DFT results

* gas-phase reaction Si2H6 + NH3 → SiH3(NH2) + SiH4: CCSD(T)//PBE0-D3(BJ) (remark: not checked against measurements) reaction enthalpy at 298 K -45.3 kJ/mol
* the gas-phase reaction Sn(OEt)4 → Sn(OH)(OEt)3 + C2H4: r2SCAN-D4//PBE0-D3(BJ) (remark: not checked against measurements) reaction enthalpy at 298 K 64.1 kJ/mol
* gas-phase reaction MoH2Cp2 + Si(NH2)3 → MoHCp2 + SiH(NH2)3, second reactant: a molecular model of a K centre, which is a threefold Si with an unpaired electron; surface modeled: silicon nitride: PBE0-D3(BJ)//ωB97X-D3(BJ) (remark: not checked against measurements) reaction enthalpy at 298 K -107.5 kJ/mol
* formation of Mo(OH)Cl₄ from MoOCl₃ and HCl via gas-phase addition: ωB97M-V//ωB97X-D3(BJ) (remark: not checked against measurements) reaction enthalpy at 298 K 12.6 kJ/mol, Gibbs energy of reaction at 100 °C and 1 bar 68.4 kJ/mol, Gibbs energy of reaction at 200 °C and 1 bar 83.2 kJ/mol, Gibbs energy of reaction at 300 °C and 1 bar 97.8 kJ/mol, Gibbs energy of reaction at 400 °C and 1 bar 112.3 kJ/mol